Simulation summary

Aluminum on the indium site in MAX-phase Zr2InN (1 of 8 replaced) was studied in r²SCAN, where its density of electronic states g(E) within roughly 0.4 eV on either side of the Fermi level equals 0.383 states/eV per atom.

A (100) slab of Al2 Au2 Zr1 [P4/nmm] (film thickness 4.1 Å) was studied in DFT-LDA, where its WF equals 4.21 eV.

A (100) slab of B2 Ta2 W1 [P4/mbm] (film thickness 12.1 Å) was studied in HSE, where its computed energy gap equals 0.00 eV.

A (10-10) slab of Al1 Cu6 Y2 [P-3m1] (film thickness 13.9 Å) was studied in SOGGA (remark: doubtful: it includes the strain energy of another functional's geometry), where its E_surf equals 1.49 J m-2.